orthorhombic ZrSbH₃ [Cmcm]
functional: PET-OMat-S (machine-learned potential)
lowest Γ-point phonon frequency excluding acoustic modes (imaginary reported as negative): -39.58 cm-1

orthorhombic AlCoTa [Cmmm]
functional: MACE-MPA-0 (machine-learned potential)
lowest Γ-point phonon frequency excluding acoustic modes (imaginary reported as negative): 84.93 cm-1

monoclinic AlInCu₂O₄ [P2/m]
functional: PBEsol
lowest Γ-point phonon frequency excluding acoustic modes (imaginary reported as negative): 53.84 cm-1

trigonal Mo₂S₂SeTe [P3m1], (0001) plane strained biaxially by +1%, remaining dimensions unchanged
functional: rVV10
lowest Γ-point phonon frequency excluding acoustic modes (imaginary reported as negative): 23.63 cm-1

cubic plumbous fluoride [Fm3̄m], (111) biaxial strain, ε = +1.5%
functional: PBEsol
lowest Γ-point phonon frequency excluding acoustic modes (imaginary reported as negative): 95.14 cm-1
average high-frequency dielectric constant: 3.385
mean long-wavelength refractive index: 1.840
birefringence (n_e − n_o): 0.004
experiment: unstrained PbF2 (CaF2 type, Fm-3m): refractive index 1.767 (at 589 nm); unstrained PbF2 (fluorite, Fm-3m): electronic permittivity 2.9 (approximate value)

rhombohedral ordered AlP₀.₅As₀.₅ [R3m], (0001) biaxial strain, ε = +2.4%
functional: PBEsol
lowest Γ-point phonon frequency excluding acoustic modes (imaginary reported as negative): 87.35 cm-1
average high-frequency dielectric constant: 9.105

Bi2Te3, sheet, +2% biaxial strain in its plane
functional: PBE
lowest Γ-point phonon frequency excluding acoustic modes (imaginary reported as negative): 37.09 cm-1

hexagonal ordered ZnS₀.₅Se₀.₅ [P6₃mc], (0001) biaxial strain, ε = +2%
functional: PET-OMat-S (machine-learned potential)
lowest Γ-point phonon frequency excluding acoustic modes (imaginary reported as negative): 45.84 cm-1